Relaxed structures from a DFT study of Mg at the Σ9 (114)[1-10] symmetric tilt grain boundary in fcc Cu

They can include metastable forms and reference structures, such as a clean host or a free molecule. Learned potentials proposed many of the starting structures, and made any amorphous part.

A bicrystal and its third vector (Cu215Mg), relaxed in r2SCAN:
216
Lattice="10.1135 0 0 5.0567 10.727 -0.0004 0.0001 -0.0009 22.9544" pbc="T T T"
Cu 5.691 7.983 0.038
Cu 8.221 7.983 0.038
Cu 10.749 7.982 0.039
Cu 13.277 7.983 0.039
Cu 3.163 4.63 0.596
Cu 5.691 4.629 0.595
Cu 8.22 4.629 0.595
Cu 10.749 4.63 0.596
Cu 0.635 0.577 1.018
Cu 3.164 0.576 1.018
Cu 5.693 0.577 1.019
Cu 8.22 0.577 1.019
Cu 4.428 6.59 1.573
Cu 6.956 6.59 1.571
Cu 9.484 6.59 1.573
Cu 12.013 6.59 1.574
Cu 4.427 9.208 2.003
Cu 6.956 9.207 2.001
Cu 9.485 9.208 2.003
Cu 12.013 9.208 2.005
Cu 3.165 2.74 2.142
Cu 5.693 2.741 2.145
Cu 8.22 2.741 2.145
Cu 10.748 2.74 2.142
Cu 3.165 5.026 3.013
Cu 5.695 5.027 3.012
Cu 8.217 5.027 3.012
Cu 10.747 5.027 3.013
Cu 1.9 0.833 3.154
Cu 4.429 0.833 3.156
Cu 6.956 0.834 3.159
Cu 9.484 0.833 3.157
Cu 5.693 7.461 3.557
Cu 8.219 7.462 3.557
Cu 10.748 7.461 3.561
Cu 13.277 7.461 3.56
Cu 1.9 3.26 4.212
Cu 4.431 3.26 4.217
Cu 6.956 3.263 4.224
Cu 9.482 3.26 4.217
Cu 5.693 9.757 4.285
Cu 8.219 9.757 4.285
Cu 10.749 9.758 4.291
Cu 13.277 9.758 4.291
Cu 4.435 5.727 5.019
Cu 6.956 5.728 5.03
Cu 9.477 5.727 5.019
Cu 12.013 5.726 5.022
Cu 3.162 1.412 5.234
Cu 5.692 1.413 5.242
Cu 8.22 1.413 5.242
Cu 10.75 1.412 5.234
Cu 4.435 8.042 5.717
Cu 6.956 8.038 5.722
Cu 9.477 8.042 5.717
Cu 12.013 8.042 5.726
Cu 3.165 3.949 6.231
Cu 10.747 3.949 6.231
Cu 5.69 3.959 6.247
Cu 8.223 3.959 6.247
Cu 6.956 10.35 6.423
Cu 9.478 10.362 6.42
Cu 12.013 10.364 6.427
Cu 14.547 10.362 6.42
Cu 3.177 6.318 7.14
Cu 10.735 6.318 7.14
Cu 5.695 6.323 7.172
Cu 8.217 6.323 7.172
Cu 1.899 2.088 7.255
Cu 4.425 2.106 7.261
Cu 6.956 2.112 7.263
Cu 9.488 2.106 7.26
Cu 5.697 8.617 7.886
Cu 8.215 8.617 7.886
Cu 10.732 8.645 7.86
Cu 13.294 8.645 7.86
Cu 4.415 4.536 8.343
Cu 6.956 4.532 8.338
Cu 9.497 4.537 8.343
Cu 12.013 4.474 8.314
Cu 0.634 0.313 8.444
Cu 3.164 0.313 8.444
Cu 5.688 0.337 8.444
Cu 8.224 0.337 8.444
Cu 3.166 2.584 9.344
Cu 5.69 2.615 9.344
Cu 8.222 2.615 9.344
Cu 10.747 2.584 9.344
Cu 4.503 6.875 9.482
Cu 6.956 6.874 9.487
Cu 9.408 6.875 9.481
Mg 12.013 6.873 9.495
Cu 6.956 9.471 9.88
Cu 9.495 9.465 9.877
Cu 12.013 9.525 9.892
Cu 14.53 9.465 9.877
Cu 3.171 4.704 10.515
Cu 10.741 4.704 10.515
Cu 5.694 4.762 10.488
Cu 8.217 4.762 10.488
Cu 0.635 0.686 10.867
Cu 3.164 0.686 10.867
Cu 5.685 0.707 10.873
Cu 8.226 0.707 10.873
Cu 1.899 2.687 11.545
Cu 4.429 2.697 11.545
Cu 6.956 2.714 11.533
Cu 9.483 2.697 11.545
Cu 5.693 8.144 11.469
Cu 8.219 8.144 11.469
Cu 10.745 8.184 11.515
Cu 13.28 8.184 11.515
Cu 4.412 6.12 12.062
Cu 6.956 6.114 12.076
Cu 9.5 6.12 12.062
Cu 12.013 6.105 12.11
Cu 6.956 10.165 12.522
Cu 9.48 10.178 12.531
Cu 12.013 10.189 12.532
Cu 14.546 10.179 12.53
Cu 5.689 4.144 13.047
Cu 8.223 4.144 13.047
Cu 3.162 4.129 13.061
Cu 10.75 4.129 13.061
Cu 3.163 1.52 13.515
Cu 5.692 1.528 13.512
Cu 8.22 1.529 13.512
Cu 10.75 1.521 13.514
Cu 4.438 7.993 13.65
Cu 6.956 7.992 13.642
Cu 9.474 7.993 13.65
Cu 12.013 7.997 13.659
Cu 4.425 5.702 14.494
Cu 6.956 5.701 14.496
Cu 9.486 5.702 14.494
Cu 12.013 5.697 14.517
Cu 5.694 9.899 14.658
Cu 8.217 9.899 14.659
Cu 10.746 9.901 14.658
Cu 13.279 9.902 14.658
Cu 6.956 3.272 15.046
Cu 1.899 3.267 15.059
Cu 4.429 3.271 15.052
Cu 9.483 3.271 15.052
Cu 5.693 7.464 15.715
Cu 8.218 7.464 15.715
Cu 10.746 7.465 15.716
Cu 13.28 7.466 15.716
Cu 1.899 0.973 15.793
Cu 4.427 0.976 15.791
Cu 6.956 0.977 15.789
Cu 9.485 0.976 15.791
Cu 3.167 4.994 16.522
Cu 5.692 4.997 16.515
Cu 8.22 4.997 16.515
Cu 10.745 4.994 16.522
Cu 4.429 9.32 16.732
Cu 6.956 9.318 16.733
Cu 9.483 9.319 16.732
Cu 12.013 9.32 16.73
Cu 3.164 2.684 17.225
Cu 5.692 2.687 17.221
Cu 8.22 2.687 17.222
Cu 10.748 2.684 17.225
Cu 4.429 6.767 17.728
Cu 6.956 6.766 17.729
Cu 9.483 6.767 17.728
Cu 12.013 6.766 17.727
Cu 0.635 0.371 17.927
Cu 3.163 0.371 17.927
Cu 5.692 0.372 17.924
Cu 8.22 0.372 17.924
Cu 4.429 4.394 18.662
Cu 6.956 4.395 18.66
Cu 9.483 4.394 18.662
Cu 12.013 4.393 18.662
Cu 5.692 8.619 18.743
Cu 8.22 8.619 18.743
Cu 10.749 8.619 18.742
Cu 13.277 8.619 18.742
Cu 1.899 2.1 19.392
Cu 4.428 2.1 19.39
Cu 6.956 2.101 19.389
Cu 9.484 2.1 19.39
Cu 3.164 6.191 19.806
Cu 5.692 6.191 19.807
Cu 8.22 6.191 19.807
Cu 10.749 6.191 19.806
Cu 6.956 10.39 19.937
Cu 9.485 10.39 19.936
Cu 12.013 10.391 19.936
Cu 14.54 10.39 19.936
Cu 4.427 8.104 20.815
Cu 6.956 8.104 20.815
Cu 9.485 8.104 20.815
Cu 12.013 8.104 20.814
Cu 3.164 3.843 20.952
Cu 5.692 3.843 20.952
Cu 8.22 3.843 20.952
Cu 10.748 3.843 20.952
Cu 0.635 1.227 21.377
Cu 3.164 1.227 21.377
Cu 5.693 1.227 21.377
Cu 8.22 1.227 21.377
Cu 4.428 5.941 21.942
Cu 6.956 5.941 21.943
Cu 9.485 5.941 21.942
Cu 12.013 5.941 21.942
Cu 6.956 9.997 22.356
Cu 9.486 9.997 22.356
Cu 12.013 9.997 22.357
Cu 14.541 9.997 22.356
Cu 1.899 2.612 22.918
Cu 4.428 2.611 22.919
Cu 6.956 2.611 22.92
Cu 9.484 2.611 22.919

A bicrystal and its third vector (Cu53Mg), relaxed in r2SCAN:
54
Lattice="2.5284 0 0 0 10.727 0.004 0 0.0086 23.107" pbc="T T T"
Cu 0.634 8 0.024
Cu 0.634 4.632 0.577
Cu 0.634 0.576 1.028
Cu 1.898 6.597 1.552
Cu 1.898 9.21 1.999
Cu 0.634 2.749 2.14
Cu 0.634 5.033 2.994
Cu 1.898 0.847 3.168
Cu 0.634 7.462 3.545
Cu 1.898 3.271 4.216
Cu 0.634 9.765 4.281
Cu 1.898 5.714 5.007
Cu 0.634 1.433 5.258
Cu 1.898 8.035 5.701
Cu 0.634 3.942 6.257
Cu 1.898 10.369 6.414
Cu 0.634 6.292 7.136
Cu 1.898 2.099 7.305
Cu 0.634 8.639 7.833
Cu 1.898 4.47 8.391
Cu 0.634 0.31 8.459
Cu 0.634 2.549 9.428
Mg 1.898 6.856 9.561
Cu 1.898 9.46 9.887
Cu 0.634 4.641 10.638
Cu 0.634 0.62 10.918
Cu 0.634 8.293 11.647
Cu 1.898 2.606 11.664
Cu 1.898 6.155 12.167
Cu 1.898 10.275 12.697
Cu 0.634 4.136 13.142
Cu 0.634 1.569 13.682
Cu 1.898 8.027 13.775
Cu 1.898 5.718 14.594
Cu 0.634 9.921 14.804
Cu 1.898 3.308 15.178
Cu 0.634 7.478 15.836
Cu 1.898 1.005 15.93
Cu 0.634 5.031 16.636
Cu 1.898 9.334 16.869
Cu 0.634 2.719 17.355
Cu 1.898 6.797 17.861
Cu 0.634 0.398 18.058
Cu 1.898 4.428 18.793
Cu 0.634 8.648 18.885
Cu 1.898 2.132 19.523
Cu 0.634 6.225 19.945
Cu 1.898 10.424 20.074
Cu 1.898 8.139 20.956
Cu 0.634 3.869 21.092
Cu 0.634 1.261 21.514
Cu 1.898 5.972 22.08
Cu 1.898 10.036 22.499
Cu 1.898 2.626 23.072
